| compound | symmetry | functional | result |
|---|---|---|---|
| tetragonal In2Sc5Sb | I4/mcm, tetragonal | r2SCAN | EFG Vzz (In) -8.38 ×10²¹ V/m²; ηQ(In) 0.68; absolute value of eQV_zz/h at the indium nucleus 156 MHz; highest In NQR frequency 25.1 MHz; EFG Vzz (Sb) -1.26 ×10²¹ V/m²; ηQ(Sb) 0.00 |
| monoclinic Cs3In3P4O16 | C2/c, monoclinic | r2SCAN | dE_g/dP 84.5 meV/GPa; calculated hydrostatic deformation potential of the gap (dE_g/dlnV) -4.90 eV; calculated logarithmic volume derivative of the minimum direct bandgap -5.80 eV; bulk modulus (K) 58.0 GPa |